First-principles data

rhombohedral Cr1 F6 Y1 (R3̄), -4.5% (0001) biaxial strain
functional: PET-OMat-S (machine-learned potential)
minimum optical phonon frequency ω_min at the Γ point (imaginary modes negative): 73.55 cm-1

rhombohedral Cd2 Li2 P1 Sb1 (R3m)
functional: DFT-HSE06
remark: doubtful: it includes the strain energy of another functional's geometry
formation energy: -0.47 eV/atom